Computed values

Formula  System  Method  Remark  Result
H-decorated O vacancy near the interface of amorphous HfO2 on amorphous Al2O3  0.9 angstroms inside the Al2O3 (amorphous) from interface 1  TASK  one site in one model; a metastable level in HSE06; the passivant doesn't stay bonded at the defect; a nearby site is lower; a lower state of another sort isn't counted; includes a wider rearrangement of the stack; its depth differs with its charge; the same calculation in HSE06 missed its lab check  (+3/+2) charge transition level above the VBM of amorphous HfO2 3.63 eV
Cl-decorated O vacancy near the interface of amorphous HfO2 on amorphous SiO2  5.5 angstroms inside the HfO2 (amorphous) from interface 1  r2SCAN  one site in one model; the glass itself may hold the carrier; the same calculation in HSE06 missed its lab check  (+1/0) charge transition level above the VBM of amorphous HfO2 4.09 eV
a Ga vacancy near the interface of HfO2 on GaN(0001)  0.9 Å into the GaN from interface 1, the Ga face, (0001), of GaN against HfO2, at a site bonded to 3 N + 1 O  HSE06  one site in one model; the defect moves or rebonds away from this site; includes a wider rearrangement of the stack; not converged with the cell's size; this method missed its lab check  (+3/+2) charge transition level above the VBM of amorphous HfO2 2.92 eV; EC − Et (+3/+2, a-HfO2) 2.64 eV; +2/+1 CTL relative to the GaN VBM 1.88 eV; EC − Et (+2/+1, GaN) 1.33 eV; (+2/+1) charge transition level above the VBM of amorphous HfO2 2.94 eV; EC − Et (+2/+1, a-HfO2) 2.62 eV